DFT results

molybdenum hemicarbide (Mo2C) (Pbcn, No. 60), S_i diffusion, at the rate-limiting saddle point for three-dimensional migration, S adjacent to 6 Mo and 1 C, host C shifted off the lattice sites, while at equilibrium S replaces one C and pushes it out | DFT-r2SCAN (remark: rough, from a coarse k-mesh) | defect relaxation volume 17.3 Å^3
aqueous conversion of [ReO3(C2HO4)(H2O)2] (distorted octahedral, singlet, ligand bound by 1 carboxyl O, protonated at carboxyl O) to [ReO2(C2O4)(OH)(H2O)] (octahedral, singlet, ligand bound by 2 carboxyl O), balanced by liquid water; ligand, in any protonation state: oxalate | r2SCAN-D4/SMD//B3LYP-D4 with no outer waters (remark: not checked against measurements) | standard ΔG at 25 °C 5.4 kJ mol⁻¹
layer of (001)-oriented m-HfO2 with an amorphous SiO2 underlayer, O atom (bonded to 2 Si at 1.64 to 1.66 Å and 1 Hf at 2.64 Å; 3.7 Å from the defect's centre; 1.1 Å into the amorphous SiO2 from the interface) at an O vacancy with added 2 H (charge 0; 0.3 Å into the amorphous SiO2 from the interface) in a stack | PBEsol ΔSCF on HSE06 geometries (remark: atoms' shifts narrowly missed their lab check; one small model of the interface; atoms move off their sites; includes this model's interface dipole) | O 1s XPS peak shift on the binding-energy scale, measured from the mean position inside the defect-free monoclinic-phase HfO2 1.94 eV | O 1s binding energy shift due to initial-state effects, taking as reference the mean line inside the defect-free monoclinic HfO2 layer 0.76 eV | total minus initial-state O 1s binding-energy shift, both referenced to the average inside monoclinic HfO2 without the defect 1.18 eV
elemental silicon (Si) (Fd-3m, No. 227), interstitial manganese atom at a pure-edge Lomer dislocation, Burgers vector 1/2⟨110⟩, line along ⟨110⟩, glide plane (001), core structure: 5/7 ring, one defect per 15.4 Å of line | DFT-r2SCAN (remark: not checked against measurements; the crystal between the cell's cores is strongly sheared) | charge transition level ε(+1/0) at the dislocation core, relative to the bulk VBM 0.28 eV | charge transition level ε(+2/+1) in the bulk, relative to the VBM 0.04 eV | charge transition level ε(+1/0) in the bulk, relative to the VBM 0.47 eV
surface reaction Si(CH3)3_ads → Si(CH3)2_ads + CH3_ads over Pt(111) | r2SCAN+rVV10//rev-vdW-DF2 (remark: not checked against measurements) | surface reaction energy ΔE, each adsorbate in its own cell -0.69 eV
A-type lanthanum sesquioxide, defect pair of zirconium replacing lanthanum and an oxygen monovacancy (ZrLa–VO), charge -2, spin 3/2, on the O site with 4 La at a mean 2.39 Å, about C3v symmetry, nucleus: Zr with 3 O at 2.06 Å, part of the defect, 3.42 Å from the atom with the most spin | r2SCAN on HSE06 geometries (remark: hardly checked against measurements for such a metal; the isotropic part lacks core polarization; in a test radical the isotropic part was over 25% off the all-electron value) | Zr-91 spin-dipolar hyperfine constant A_dip (A∥ = A_iso + 2A_dip) -2.16 MHz
α-quartz silicon(IV) oxide, defect pair of zirconium replacing silicon and fluorine at an interstitial site (Zr_Si–F_i), charge 0, spin 1/2, about C1 symmetry, nucleus: Si with 4 O at 1.60 to 1.67 Å, 1.67 Å from the atom with the most spin | r2SCAN on HSE06 geometries | local spin population from Voronoi analysis -0.011 electrons
reactant adduct of the vapor-phase abstraction step Hf(CH3O)4 + O → Hf(CH3O)3(HCHO) + OH, triplet electronic state | r2SCAN-D4//ωB97X-D3(BJ) (remark: not checked against measurements) | 298 K enthalpy referenced to the isolated reactants -81.5 kJ mol⁻¹
nitrogen vacancy near the Si3N4/GaN(1-100) interface, 4.4 Å inside the GaN layer from interface no. 2, 4-fold Ga coordination | DFT-HSE06 (remark: one site in one model; this method missed its lab check) | Fermi-contact term A_iso for Ga-69, atom of highest spin density, q = 0 931.9 MHz
near-interface Ge dangling-bond defect backed by one Ge and two Si at SiO2 on relaxed Si0.5Ge0.5(001), 1.4 Å into the Si0.5Ge0.5 from interface 1, total charge 0, reaction: Ge• + H2O → Ge-OH + H | HISS (remark: one path at one site in one model; the released atom ends up bonded, not free; not checked against measurements) | Ea,fwd 1.80 eV | activation energy of the reverse reaction 1.00 eV | ΔE_rxn 0.80 eV
amorphous In-Ga-O with In:Ga = 1:5, O atom (bonded to 3 Ga; 3.01 Å from the defect) at interstitial H (charge +1; as a hydroxyl; nearest metals Ga at 2.2 Å, Ga at 2.5 Å, In at 2.6 Å, Ga at 2.8 Å and Ga at 3.0 Å) | DFT-r2SCAN (remark: such values missed their lab check; a learned potential made the glass) | ¹⁷O quadrupolar coupling constant C_Q 4.30 MHz | asymmetry parameter η of the electric field gradient tensor 0.21
bare TiC(100), ordered monolayer of the thiol C8H18S (R-SH → RS* + ½ H2, R = octyl), 5.36 molecules per nm², 1 per cell | optB88-vdW on rev-vdW-DF2 geometries (remark: not checked against measurements) | per-molecule reaction energy ΔEr (from the uncoated surface and gaseous reactant, ΔEr < 0 favorable) -1.50 eV
product complex of the gas-phase ligand exchange V(N(CH3)2)4 + SiH2Cl2 → V(N(CH3)2)3Cl + SiH2ClN(CH3)2, in the doublet electronic state | ωB97X-D3(BJ) | relative entropy at 298 K and 1 bar (vs. separated reactants) -152.8 J/(mol K) | total Hirshfeld charge of the reactant 1 fragment 0.22 e | Nα − Nβ on the first reactant fragment 0.98
amorphous InGaZnO4 of low density (5.53 g/cm³), Ga atom (bonded to 4 O; 3.13 Å from the defect) at an O vacancy holding two H (charge 0; as two H on metals; the missing O was bonded to 3 In and 1 Ga; nearest metals Ga at 1.9 Å, In at 2.3 Å, In at 2.4 Å, In at 2.8 Å and Zn at 3.3 Å) | DFT-r2SCAN (remark: not checked against measurements; a learned potential made the glass; includes a lasting rearrangement of the glass; with the core hole its sign may differ) | initial-state Ga 1s core-level shift (CLS) from the mean Ga binding energy in the defect-free film 0.01 eV | change in the atom's initial-state Ga 1s binding energy on introducing the defect -0.06 eV
amorphous Ga-Zn oxide (Ga:Zn = 2:1), O atom (bonded to 1 Ga and 2 Zn; to 2 Ga and 2 Zn without the defect; 3.27 Å from the defect) at an O vacancy (charge 0; the missing O was bonded to 3 Ga; nearest metals Ga at 1.3 Å, Ga at 1.8 Å, Ga at 2.9 Å, Zn at 3.4 Å and Ga at 3.5 Å) | DFT-r2SCAN (remark: not checked against measurements; a learned potential made the glass; includes a lasting rearrangement of the glass; with the core hole its sign may differ) | initial-state O 1s core-level shift (CLS) from the mean O binding energy in the defect-free film -0.48 eV | change in the atom's initial-state O 1s binding energy on introducing the defect -0.33 eV
pristine (0001) facet of Co, ordered monolayer of the phosphonic acid C18H39O3P (R-PO(OH)2 → RPO3H* + ½ H2, R = octadecyl), grafting density 4.76 molecules/nm², 1 per simulation cell | rev-vdW-DF2 (remark: not checked against measurements; uncertain by about 0.2 μB) | adsorption-induced change in the spin magnetic moment of the ferromagnetic slab 0.0 μB per molecule
amorphous In-Zn-O with In:Zn = 1:2, O atom (bonded to 1 In and 3 Zn; 3.16 Å from the defect) at an O vacancy holding two H (charge +2; as one H on metal and a hydroxyl; the missing O was bonded to 2 In and 2 Zn; nearest metals Zn at 1.9 Å, In at 2.4 Å, Zn at 2.7 Å, In at 2.7 Å and Zn at 3.1 Å) | DFT-r2SCAN (remark: not checked against measurements; a learned potential made the glass; without the cell's charged background, about 0.2 eV higher per unit of positive charge; with the core hole its sign may differ) | initial-state O 1s core-level shift (CLS) from the mean O binding energy in the defect-free film 0.15 eV | change in the atom's initial-state O 1s binding energy on introducing the defect 0.10 eV
amorphous In-Ga-Zn oxide (In:Ga:Zn = 1:3:2), Ga atom (bonded to 4 O; 3.37 Å from the defect) at an O vacancy with one H 3.9 Å away (charge -1; as H on metal; the missing O was bonded to 1 Ga and 3 Zn; the metals nearest to the vacant site are Ga at 1.6 Å, Zn at 1.6 Å, Ga at 2.0 Å, Ga at 3.2 Å and Ga at 3.3 Å) | HSE06 on r2SCAN geometries (remark: such values missed their lab check; a learned potential made the glass; it may ionize in a larger cell; metals trap two of the electrons, and in HSE06 such forms are almost never as stable as charge +1) | ⁷¹Ga QCC (C_Q) -12.2 MHz
vacancy-compensated Er-doped HfO2 in the antipolar Pbca structure, 6.25% Er on cation sites, 1.56% V_O on O sites, coherent with the (001) plane of the polar phase at +2% biaxial strain, in its own most stable orientation, one SQS supercell (Hf30Er2O63) | r2SCAN+rVV10 (remark: not checked against measurements; 4f levels left out) | computed VBM–CBM gap (counting any defect levels) 4.3 eV
amorphous indium gallium zinc oxide (In:Ga:Zn = 3:1:2 in atomic ratio) with interstitial hydrogen, N = 168 atoms, sample 2 | HISS + transition-state theory with r2SCAN prefactors (remark: a learned potential made the glass; the activation energy is too high, to judge by measurements) | base-10 logarithm of the diffusivity prefactor D0 in cm²/s in the +1 charge state, 100–400 °C -1.0
cubic rocksalt (B1) GaN with magnesium and germanium substituting 8.33% and 8.33% of the cations, respectively, cell and ions relaxed to zero stress, single Ga40Mg4Ge4N48 SQS cell | r2SCAN+rVV10 (remark: this method missed its lab check) | ΔE vs. wurtzite (B4) 756.9 meV per formula unit
F-adsorbed GaAs(110) (θ = 13.3 F/nm², initially adsorbate-free surface), reaction HF(g) → F(surface) + 1/2 H2(g), surface area of 1.35 nm² per cell | RPBE//r2SCAN+rVV10 (remark: r2SCAN+rVV10 missed its lab check on metals; a rebuilt layer, which a real surface needn't reach) | integral reaction energy at this coverage, averaged from zero coverage -0.33 eV
amorphous Ga-Zn-O with Ga:Zn = 5:1, Ga atom (bonded to 4 O; 2.44 Å from the defect) at interstitial H (charge +1; as a hydroxyl; nearest metals Ga at 2.4 Å, Ga at 2.4 Å, Ga at 2.5 Å, Ga at 2.9 Å and Zn at 3.1 Å) | DFT-r2SCAN (remark: not checked against measurements; a learned potential made the glass; without the cell's charged background, about 0.2 eV higher per unit of positive charge; with the core hole its sign may differ) | initial-state Ga 1s core-level shift (CLS) from the mean Ga binding energy in the defect-free film 0.23 eV | change in the atom's initial-state Ga 1s binding energy on introducing the defect 0.27 eV
polar orthorhombic (Pca21) Hf0.5Zr0.5O2 with Ti on 12.5% of the cation sites, 0% biaxially strained (111) film, disorder represented by a single Hf14Zr14Ti4O64 SQS, concerted polarization flip, polar and spacer layers exchanging roles | r2SCAN+rVV10 (remark: not checked against measurements; another path to the same state is lower) | ferroelectric switching barrier 57.3 meV per formula unit